{"compound": "Ca3IrAg2", "space_group": "Cmmm", "method": "r2SCAN meta-GGA", "V/N [Å3/atom]": 23}